hydroxylated wurtzite ZnO(0001), with 5.6 bridging OH per nm², surface Zn atom (bonded to 4 O; 1.3 Å below the adsorbate-free surface's top heavy atom) beside adsorbed atomic O, coverage 0.92 per nm² by PBEsol ΔSCF on r²SCAN+rVV10 geometries (remark: the slab has an unscreened polarization field; the slab's own field lowers the top's lines by roughly 0.2 eV against the substrate's; its calibration, in a metal, may not carry over; a bond of the surface opens) => core-level Zn 2p3/2 binding energy (from the vacuum level of the adsorbate-free surface, calibrated to one measured line) 1024.71 eV